formula  system  functional  remark  result
the aqueous oxidation of the Ga-As bond of Ga(OH)2(H2O)-AsH2 (a cluster model of GaAs) by H2O2  6 further explicit waters, etchant at 1 mol/L, multistep oxidation  LC-ωPBE-D3(BJ)/SMD//B3LYP-D4  this method missed its lab check; includes the metal's uptake of water; the metal may hold too few waters  Gibbs energy change ΔG for forming the prereaction complex from the separated reactants at 25 °C -11.3 kJ/mol; Gibbs energy of the first transition state relative to the separated reactants (Ga-O forms, Ga-O breaks and 2 H transfers, 25 °C) 39.1 kJ/mol; intermediate free energy referenced to the free reactants (bond not yet broken, entering group other than water bonded to the metal, 25 °C) -4.5 kJ/mol; G_rel of TS2 (As–O formation, Ga–As and O–O scission, H-transfer, 25 °C, zero at isolated reactants) 130.2 kJ/mol; Gibbs free energy of the product complex relative to the separated reactants at 25 °C -322.9 kJ/mol
hydrolytic Ti–N bond scission by H2O in aqueous solution (oxidised titanium nitride surface modelled as a Ti(OH)₃-NHTi(OH)₃ cluster)  extra explicit H2O: 3, medium: pure water, reaction: hydrolysis  ωB97M-V/SMD//B3LYP-D4  this method missed its lab check; includes the metal's uptake of water; the metal may hold too few waters; forms with a further bridge, which can be much lower, were left out  Gibbs energy change ΔG for forming the prereaction complex from the separated reactants at 25 °C -21.1 kJ/mol; G(TS) − ΣG(isolated reactants) for Ti–N bond cleavage at 25 °C -7.3 kJ/mol; Gibbs free energy of the product complex relative to the separated reactants at 25 °C -84.9 kJ/mol
aqueous hydrolysis of Si(OH)₃-OH at the Si–O linkage  associative route in pure H₂O, 2 explicit waters in addition to the reactants  r2SCAN-D4/SMD//B3LYP-D4  this method missed its lab check  Gibbs energy change ΔG for forming the prereaction complex from the separated reactants at 25 °C 7.4 kJ/mol; free energy ΔG of the reaction intermediate referenced to infinitely separated reactants (adduct, 25 °C) 82.4 kJ/mol; Gibbs free energy of the product complex relative to the separated reactants at 25 °C 6.0 kJ/mol
Hf-N bond-breaking reaction in wet etching of an oxidized hafnium nitride surface (modeled as the cluster HfF₃-NH₂) by aqueous HCl  3 additional explicit water molecules, 1 M preassociated etchant, incoming ligand binds to the metal first  ωB97M-V/SMD//B3LYP-D4  this method missed its lab check; includes the metal's uptake of water; the metal may hold too few waters  Gibbs energy change ΔG for forming the prereaction complex from the separated reactants at 25 °C -180.5 kJ/mol; activation free energy from the separated reactants to the first transition state (Hf–Cl bond formation) at 25 °C -154.1 kJ/mol; intermediate free energy referenced to the free reactants (bond not yet broken, entering group other than water bonded to the metal, 25 °C) -181.1 kJ/mol; relative Gibbs energy of TS2 (Hf-N cleavage and H transfer, 25 °C, separated reactants = 0) -139.9 kJ/mol; Gibbs free energy of the product complex relative to the separated reactants at 25 °C -193.7 kJ/mol
the aqueous oxidation of the Ge-Ge bond of Ge(OH)3-GeH3 (a cluster model of germanium) by H2O2 with NH3  3 further explicit waters, etchant at 1 mol/L, its parts already together, multistep oxidation  LC-ωPBE-D3(BJ)/SMD//B3LYP-D4  this method missed its lab check  Gibbs energy change ΔG for forming the prereaction complex from the separated reactants at 25 °C 25.1 kJ/mol; Gibbs energy of activation for TS1 measured from the separated reactants (Ge-O formation and H transfer, 25 °C) 45.2 kJ/mol; free energy ΔG of the reaction intermediate referenced to infinitely separated reactants (adduct, 25 °C) 42.9 kJ/mol; Gibbs free energy of TS2 (Ge–O bond formation, Ge–Ge and O–O bond cleavage, 2 H transfers) relative to the separated reactants at 25 °C 131.3 kJ/mol; Gibbs free energy of the product complex relative to the separated reactants at 25 °C -339.6 kJ/mol
NH₃-assisted aqueous hydrolysis of the Si-Si bond of SiH(OH)-Si on a cage edge, in a ten-atom silicon cluster model capped with H mimicking a (100) face  3 more waters included explicitly, 1 mol dm⁻³ etchant, proceeds directly with no adduct  PBE0-D3(BJ)/SMD//B3LYP-D4  this method missed its lab check  Gibbs energy change ΔG for forming the prereaction complex from the separated reactants at 25 °C 6.5 kJ/mol; G_TS1 − ΣG(isolated reactants) at 25 °C (forming Si–O and breaking Si–Si with H transfer) 41.3 kJ/mol; Gibbs free energy of the intermediate (bond cleaved, new group on the central atom) relative to the separated reactants at 25 °C 17.7 kJ/mol; free energy of the hydrogen-transfer transition state TS2 with respect to the isolated reactants at 25 °C 30.5 kJ/mol; Gibbs free energy of the product complex relative to the separated reactants at 25 °C -45.4 kJ/mol
the aqueous cleavage of the B-O bond of B(OH)F-OSi(OH)3 (a cluster model of borosilicate glass) by OH⁻ with N(CH3)4⁺  3 further explicit waters, etchant at 1 mol/L, its parts already together, associative path  ωB97M-V/C-PCM//B3LYP-D4  this method missed its lab check  Gibbs energy change ΔG for forming the prereaction complex from the separated reactants at 25 °C -42.6 kJ/mol; Gibbs energy of activation for TS1 measured from the separated reactants (B-O formation and H transfer, 25 °C) -15.3 kJ/mol; free energy ΔG of the reaction intermediate referenced to infinitely separated reactants (adduct, 25 °C) -86.2 kJ/mol; relative free energy of TS2 at 25 °C (B-O cleavage, separated reactants taken as zero) -23.5 kJ/mol; Gibbs free energy of the product complex relative to the separated reactants at 25 °C -41.6 kJ/mol
aqueous cleavage of the Si-Si bond of SiH-Si at a corner of a ten-atom cage cut from silicon and capped with H, as on a (111) face (a cluster model of silicon) by acid hydrolysis with H3O⁺  3 more waters included explicitly, 1 mol dm⁻³ etchant, proceeds directly with no adduct  ωB97M-V/SMD//B3LYP-D4  this method missed its lab check; probably too high, as the hydronium must stay beside the bond  Gibbs energy change ΔG for forming the prereaction complex from the separated reactants at 25 °C 33.8 kJ/mol; TS ΔG relative to infinitely separated reactants, Si-O bond formation, Si-Si bond cleavage and H transfer, 25 °C 194.2 kJ/mol; Gibbs free energy of the product complex relative to the separated reactants at 25 °C 6.1 kJ/mol
Ge-N cleavage by aqueous OH⁻ etchant on surface-oxidized Ge nitride (surface cluster model GeF₃-NH₂)  associative pathway, 3 additional explicit waters, etchant concentration 1 mol/L  ωB97M-V/C-PCM//B3LYP-D4  this method missed its lab check  Gibbs energy change ΔG for forming the prereaction complex from the separated reactants at 25 °C 23.7 kJ/mol; Gibbs energy of activation for TS1 measured from the separated reactants (Ge-O formation and H transfer, 25 °C) 33.5 kJ/mol; free energy of intermediate 1 (adduct) at 25 °C with respect to the separated reactants -106.3 kJ/mol; Gibbs energy ΔG of the 2nd intermediate (addition complex) relative to the infinitely separated reactants at 25 °C -83.1 kJ/mol; Gibbs energy ΔG of transition state 3 (involving 2 hydrogen transfers) at 25 °C referenced to the reactants at infinite separation -73.5 kJ/mol; Gibbs free energy of the third intermediate (adduct) relative to the separated reactants at 25 °C -145.4 kJ/mol
the aqueous cleavage of the Si-H bond of Si(SiH3)(OH)2-H (a cluster model of silicon) by NH2O⁻  3 further explicit waters, etchant at 1 mol/L, associative path  r2SCAN-D4/SMD//B3LYP-D4  this method missed its lab check  Gibbs energy change ΔG for forming the prereaction complex from the separated reactants at 25 °C -31.5 kJ/mol; Gibbs energy of activation for TS1 measured from the separated reactants (Si-O formation and H transfer, 25 °C) -3.1 kJ/mol; free energy of intermediate 1 (adduct) at 25 °C with respect to the separated reactants -11.6 kJ/mol; relative free energy of TS2 at 25 °C (Si-H cleavage, separated reactants taken as zero) 31.5 kJ/mol; free energy of intermediate 2, with the bond cleaved and a new group on the centre, relative to the isolated reactants at 25 °C -6.1 kJ/mol; ΔG(TS3, H transfer) vs. separated reactants at 25 °C -2.9 kJ/mol
wet-etch step in which aqueous F⁻ breaks the Hf-O bond of the HfO₂ cluster model Hf(OH)₃-OHf(OH)₃  4 extra explicit H2O, [etchant] = 1 M, incoming ligand coordinates to the metal first  ωB97M-V/SMD//B3LYP-D4  this method missed its lab check; includes the metal's uptake of water; the metal may hold too few waters; forms with a further bridge, which can be much lower, were left out  Gibbs energy change ΔG for forming the prereaction complex from the separated reactants at 25 °C -106.0 kJ/mol; activation free energy from the separated reactants to the first transition state (Hf–F bond formation) at 25 °C -78.6 kJ/mol; intermediate free energy referenced to the free reactants (bond not yet broken, entering group other than water bonded to the metal, 25 °C) -147.8 kJ/mol; relative free energy of TS2 at 25 °C (Hf-O cleavage, separated reactants taken as zero) -90.5 kJ/mol; Gibbs free energy of the product complex relative to the separated reactants at 25 °C -126.2 kJ/mol
the aqueous cleavage of the Si-O bond of Si(CF3)(OH)2-OSiH3 (a cluster model of a low-k film or a silane's monolayer) by HF2⁻  3 further explicit waters, etchant at 1 mol/L, associative path  r2SCAN-D4/SMD//B3LYP-D4  this method missed its lab check  Gibbs energy change ΔG for forming the prereaction complex from the separated reactants at 25 °C -5.3 kJ/mol; activation free energy from the separated reactants to the first transition state (Si–F bond formation) at 25 °C 9.8 kJ/mol; free energy of intermediate 1 (adduct) at 25 °C with respect to the separated reactants -20.9 kJ/mol; Gibbs energy ΔG of the 2nd intermediate (addition complex) relative to the infinitely separated reactants at 25 °C 4.9 kJ/mol; Gibbs energy ΔG of the Si–O bond-breaking transition state TS3 at 25 °C referenced to infinitely separated reactants 9.7 kJ/mol; Gibbs free energy of the product complex relative to the separated reactants at 25 °C -30.9 kJ/mol
acid hydrolysis of the Ge-O bond in Ge(OH)₃-OH by aqueous H₃O⁺  associative pathway, 3 additional explicit waters, etchant concentration 1 mol/L  ωB97M-V/SMD//B3LYP-D4  this method missed its lab check; probably too high, as the hydronium must stay beside the bond  Gibbs energy change ΔG for forming the prereaction complex from the separated reactants at 25 °C 30.3 kJ/mol; Gibbs energy of activation for TS1 measured from the separated reactants (Ge-O formation and H transfer, 25 °C) 45.8 kJ/mol; free energy ΔG of the reaction intermediate referenced to infinitely separated reactants (adduct, 25 °C) 41.2 kJ/mol; relative Gibbs energy of TS2 (Ge-O cleavage and H transfer, 25 °C, separated reactants = 0) 45.9 kJ/mol; Gibbs free energy of the product complex relative to the separated reactants at 25 °C 28.2 kJ/mol
H₂O₂-induced oxidation in water of the Si–Ge linkage in a Si(GeH₃)(OH)₂–GeH₃ cluster representing SiGe  explicit solvation by 2 extra waters, 1 molar etchant, oxidation in more than one elementary step  PBE0-D3(BJ)/SMD//B3LYP-D4  this method missed its lab check  Gibbs energy change ΔG for forming the prereaction complex from the separated reactants at 25 °C 13.9 kJ/mol; free energy of TS1 with respect to the isolated reactants at 25 °C (Si–O formation with 2 H transfers) 101.1 kJ/mol; free energy ΔG of the reaction intermediate referenced to infinitely separated reactants (adduct, 25 °C) 65.2 kJ/mol; G_rel of TS2 (Ge–O formation, Si–Ge and O–O scission, H-transfer, 25 °C, zero at isolated reactants) 70.1 kJ/mol; Gibbs free energy of the product complex relative to the separated reactants at 25 °C -441.4 kJ/mol
the aqueous cleavage of the Ge-O bond of Ge(OH)3-OSiH3 (a cluster model of SiGe's oxide) by F⁻  1 further explicit water, etchant at 1 mol/L, associative path  ωB97M-V/SMD//B3LYP-D4  this method missed its lab check; with so few waters the separated reactants lie too high, so the etchant seems too reactive  Gibbs energy change ΔG for forming the prereaction complex from the separated reactants at 25 °C -11.4 kJ/mol; activation free energy from the separated reactants to the first transition state (Ge–F bond formation) at 25 °C -5.8 kJ/mol; free energy ΔG of the reaction intermediate referenced to infinitely separated reactants (adduct, 25 °C) -38.9 kJ/mol; relative free energy of TS2 at 25 °C (Ge-O cleavage, separated reactants taken as zero) 22.2 kJ/mol; Gibbs free energy of the product complex relative to the separated reactants at 25 °C -24.9 kJ/mol
NH₃-facilitated water attack on cluster-modeled SiGe (Si(GeH₃)₃-GeH₃) with Si-Ge bond rupture in an aqueous medium  associative pathway, 3 additional explicit waters, etchant concentration 1 mol/L  PBE0-D3(BJ)/SMD//B3LYP-D4  this method missed its lab check  Gibbs energy change ΔG for forming the prereaction complex from the separated reactants at 25 °C 25.8 kJ/mol; Gibbs energy of activation for TS1 measured from the separated reactants (Si-O formation and H transfer, 25 °C) 85.3 kJ/mol; free energy of intermediate 1 (adduct) at 25 °C with respect to the separated reactants 72.0 kJ/mol; relative free energy of TS2 at 25 °C (Si-Ge cleavage, separated reactants taken as zero) 88.3 kJ/mol; free energy of intermediate 2, with the bond cleaved and a new group on the centre, relative to the isolated reactants at 25 °C 64.5 kJ/mol; ΔG(TS3, H transfer) vs. separated reactants at 25 °C 70.9 kJ/mol